Computed values

Task: estimate the r2SCAN+rVV10 result for RbIr4Al3Sn (space group P4/nmm, tetragonal).
Answer: formation energy -0.7 eV atom⁻¹

Q: What does DFT (r2SCAN) give for TiMoC2 (space group I41/amd, tetragonal)?
A: The formation energy is -0.5 eV atom⁻¹.

Q: What does DFT (r2SCAN) give for K2InCr2HfSe8 (space group C2/m, monoclinic)?
A: The formation energy is -1.1 eV atom⁻¹.

Q: What does DFT (r2SCAN) give for Zn6Ga10Ge9N26 (space group P3, trigonal)?
A: The formation energy is -0.4 eV atom⁻¹.

Q: What does DFT (r2SCAN) give for InBO3 (space group P63/m, hexagonal)?
A: The formation energy is -2.2 eV atom⁻¹.

Q: What does r2SCAN+U+rVV10 give for LiCuO2 (space group C2/m) (no spin)?
A: The formation energy is -1.2 eV atom⁻¹.

Q: What does DFT (r2SCAN) give for NiCu12Ga3 (space group P63/mmc)?
A: The formation energy is -0.1 eV atom⁻¹.

Q: What does DFT (r2SCAN) give for CsKAl2Si2 (space group P4mm)?
A: The formation energy is -0.1 eV atom⁻¹.